rev-vdW-DF2//r2SCAN+rVV10 gives the reaction Zr* + 4 F* + C2H6(g) → Zr vacancy + ZrF3(C2H5)(g) + HF(g) at a top Zr atom (originally bonded to 6 F) on amorphous ZrF4 (1.39 nm² cell) (remark: r2SCAN+rVV10 missed its lab check on which materials etch; one site of one small amorphous model) a ΔE$_{overall}$ per atom removed of 4.77 eV. ωB97M-V//r2SCAN+rVV10 gives the reaction Ga* + 3 F* + 2 CH3CN(g) → Ga vacancy + GaF3(CH3CN)2(g) at a top Ga atom (originally bonded to 5 F) on fivefold-coordinated site on GaF$_3$(01$\bar{1}$2) (2.01 nm² supercell) (remark: not checked against measurements) a ΔE$_{overall}$ per atom removed of 2.94 eV. ωB97M-V//r2SCAN+rVV10 gives the reaction Hf* + 4 F* + 3 CH3OH(g) → Hf vacancy + HfF(OCH3)3(g) + 3 HF(g) at a top Hf atom (originally bonded to 6 F; already out on the surface, 6.3 Å from its lattice site) on fluorinated m-HfO$_2$($\bar{1}$11) with 18.3 F/nm² (restructured surface, 1.31 nm² supercell) (remark: r2SCAN+rVV10 missed its lab check on which materials etch; the surface has many rebuilt forms, and lower ones may exist; the surface is metastable, as it has a lower form) a ΔE$_{overall}$ per atom removed of 3.82 eV. HSE06-D3(BJ)//r2SCAN+rVV10 predicts that the reaction Al* + 3 F* + 2 CF3COOH(g) → AlF(CF3COO)2(g) + 2 HF(g) at the added Al atom (originally bonded to 5 F) on α-AlF3(01-12) with one added AlF3 unit (1.92 nm² cell) (remark: r2SCAN+rVV10 missed its lab check on which materials etch) has a ΔE$_{overall}$ per atom removed of 3.12 eV.